Calculated properties

HSE06 hybrid DFT run on In-vacancy defect close to the Al2O3-on-In0.5Ga0.5As(001) interface (In0.5Ga0.5As termination: As), 2.3 Å toward the In0.5Ga0.5As interior from interface 2, at the lower, As-terminated (001) face of In0.5Ga0.5As against Al2O3, 4 As neighbour shell (remark: one site in one model; the defect moves or rebonds away from this site; this method missed its lab check) finished: isotropic Ga-69 hyperfine coupling of the atom with the most spin (charge state 0) = 2958.7 MHz